Crystal; Symmetry; Case; Theory; Remark; Result
α-cristobalite SiO2(101) surface with 4.9 single silanol groups/nm²; -; "reaction O-BCl2* + H2O2 → O-BCl(OOH)* + HCl (co-reactant's ligand exchange; following O-H* + BCl3 → O-BCl2* + HCl; the grafted B is bonded to one O of the surface), 1.63 nm² supercell"; HSE06-D3(BJ)//r2SCAN+rVV10 with a CCSD(T) cluster correction; r2SCAN+rVV10 missed its lab check on barriers; "activation barrier (from the adsorbed state) 0.51 eV; transition-state energy (relative to the separated reactants) -0.26 eV; reverse barrier (from the adsorbed products) 0.61 eV; overall barrier (largest rise from any state to a later one, desorption included) 0.51 eV"
a-InGaO (In:Ga = 3:1); -; "O atom (bonded to 3 In and 1 Ga; 3.88 Å from the defect) at an O vacancy (charge +2; the missing O was bonded to 3 In and 1 Ga; nearest metals In at 2.0 Å, In at 2.0 Å, Ga at 2.2 Å, In at 2.6 Å and Ga at 3.7 Å)"; r²SCAN; "such values missed their lab check; a learned potential made the glass"; "quadrupole coupling C_Q of ¹⁷O -1.60 MHz; field-gradient asymmetry η 0.67"
wurtzite GaN; P63mc, #186; (F_N + Mn_Ga) complex, charge +2, spin 2, about Cs symmetry, nucleus: F with 3 Ga at 2.17 to 2.22 Å and 1 Mn at 2.29 Å, part of the defect, 2.29 Å from the atom with the most spin; DD-PBE0 on HSE06 geometries; -; "isotropic ¹⁹F hyperfine coupling a 75.5 MHz; axial ¹⁹F hyperfine coupling b (A∥ = a + 2b) 14.0 MHz; net spin on the atom (in its Voronoi cell) 0.057 electrons"
InP; F-43m, #216; substitutional S on the P site at the In-core 90° Shockley partial, Burgers vector 1/6⟨112⟩, line along ⟨110⟩, glide plane (111), core structure: glide set, with the double-period reconstruction, one defect per 16.7 Å of line; r²SCAN; "this method missed its lab check in Si; includes the potential of a charged line, which depends on the cell"; binding energy to the dislocation (positive if they attract, charge +1) 0.54 eV